Calculated properties

Within r2SCAN+rVV10, In1 S2 Sb1 (No. 166) (remark: metallic, and in good metals electrons carry most of the heat) is found to have a bulk modulus divided by modulus of rigidity of 3.53, a longitudinal speed of sound of 4.27 km s⁻¹, a shear sound velocity of 1.94 km s⁻¹, an average sound velocity of 2.18 km s⁻¹, a Debye characteristic temperature of 223 K and a minimum phonon thermal conductivity of 0.54 W/m-K.
Within r2SCAN, Au1 La1 Sn1 (No. 216) is found to have a bulk modulus divided by modulus of rigidity of 2.48, a longitudinal speed of sound of 3.60 km s⁻¹, a shear sound velocity of 1.84 km s⁻¹, an average sound velocity of 2.07 km s⁻¹, a Debye characteristic temperature of 202 K and a minimum phonon thermal conductivity of 0.44 W/m-K.
Within r2SCAN, Ti2Ni9Al (P4/mmm) (remark: metallic, and in good metals electrons carry most of the heat) is found to have a bulk modulus divided by modulus of rigidity of 2.02, a longitudinal speed of sound of 6.60 km s⁻¹, a shear sound velocity of 3.61 km s⁻¹, an average sound velocity of 4.02 km s⁻¹, a Debye characteristic temperature of 535 K and a minimum phonon thermal conductivity of 1.5 W/m-K.
Within r2SCAN, Al4 Rh1 Y1 (No. 63) (remark: metallic, and in good metals electrons carry most of the heat) is found to have a bulk modulus divided by modulus of rigidity of 1.73, a longitudinal speed of sound of 6.19 km s⁻¹, a shear sound velocity of 3.53 km s⁻¹, an average sound velocity of 3.93 km s⁻¹, a Debye characteristic temperature of 446 K and a minimum phonon thermal conductivity of 1.1 W/m-K.
Mo1 V2 W1 (No. 225) was studied in r2SCAN (remark: metallic, and in good metals electrons carry most of the heat), where its bulk modulus divided by modulus of rigidity equals 3.91, its longitudinal speed of sound equals 5.49 km s⁻¹, its shear sound velocity equals 2.40 km s⁻¹, its average sound velocity equals 2.71 km s⁻¹, its Debye characteristic temperature equals 331 K and its minimum phonon thermal conductivity equals 0.97 W/m-K.
Ag2 Sb1 Te5 (No. 2) was studied in r2SCAN+rVV10 (remark: metallic, and in good metals electrons carry most of the heat), where its bulk modulus divided by modulus of rigidity equals 3.90, its longitudinal speed of sound equals 3.26 km s⁻¹, its shear sound velocity equals 1.42 km s⁻¹, its average sound velocity equals 1.61 km s⁻¹, its Debye characteristic temperature equals 156 K and its minimum phonon thermal conductivity equals 0.36 W/m-K.
Ga4 Sc3 Zn4 (No. 71) was studied in r2SCAN (remark: metallic, and in good metals electrons carry most of the heat), where its bulk modulus divided by modulus of rigidity equals 1.74, its longitudinal speed of sound equals 5.12 km s⁻¹, its shear sound velocity equals 2.92 km s⁻¹, its average sound velocity equals 3.24 km s⁻¹, its Debye characteristic temperature equals 376 K and its minimum phonon thermal conductivity equals 0.92 W/m-K.
B1 C1 Nd2 (No. 12) was studied in r2SCAN+rVV10 (remark: metallic, and in good metals electrons carry most of the heat), where its bulk modulus divided by modulus of rigidity equals 1.95, its longitudinal speed of sound equals 3.82 km s⁻¹, its shear sound velocity equals 2.11 km s⁻¹, its average sound velocity equals 2.35 km s⁻¹, its Debye characteristic temperature equals 251 K and its minimum phonon thermal conductivity equals 0.58 W/m-K.